DFT results

PBEsol ΔSCF on r²SCAN geometries gives a nearest-neighbor V_Ti–F_O pair in anatase (TiO2) (charge -3, atom: Ti with 5 O at 1.81 to 2.15 Å and 1 F at 1.97 Å, 2.0 Å from the defect) (remark: such values missed their lab check, which had only other elements) a Ti 2p core-level shift relative to the perfect crystal of -0.29 eV.

LAK ΔSCF on r²SCAN geometries gives a Ti atom (bonded to 5 N at 1.91 to 2.09 Å; 2.1 Å from the defect's centre; 0.4 Å into the electrode from the electrode's outer plane) at an O vacancy (1.6 Å into the monoclinic HfO2(010) from the electrode's outer plane) in a stack of stack of HfO2 (monoclinic, (010) orientation) between TiN(001) electrodes with its oxygen content raised by 7.5 atoms/nm² (remark: atoms' shifts narrowly missed their lab check; one small model of the interface; a lower structure may be missing) a Ti 2p BE shift vs. the same atom without the defect of -0.48 eV.